DFT results

Calculations on BaNbS3 (Pm-3m) (+0.5% biaxial strain in the (001) plane) with HSE12s yield a mean atomic volume of 22.9 Å³/atom. With PBEsol+DMFT, we obtain for NiGe2P3 (Cm, #8) (in the NiSi2P3 lattice) a long-time d-shell moment in the paramagnet (maximum over sites) of 0.069 μ_B, a maximum instantaneous local moment of a d shell of 0.978 μ_B and a quasiparticle mass enhancement factor m*/mb of 1.118. With PBEsol, we obtain for Al2SnZnMg (I4mm, #107) a frequency of the lowest Γ-point optical mode (negative values denote imaginary frequencies) of 18.28 cm-1. Calculations on SiAsS3 (C2/m, #12) with vdW-DF-cx yield an E_form of -0.49 eV atom⁻¹. With HSE06, we obtain for TiNi4 (R-3m) (remark: doubtful: the cell isn't fully relaxed) a magnetization M of 0.67 Bohr magnetons per atom. With RPA@r2SCAN, we obtain for YTe (P-6m2) an E_form of -1.52 eV atom⁻¹. Calculations on Co2Ni3PtSi6 (Pm) with MACE-MPA-0 (machine-learned potential) yield a mean atomic volume of 12.0 Å³/atom. With PBEsol, we obtain for Ni6CoW (P4/mmm, #123) a calculated E_gap of 0.00 eV.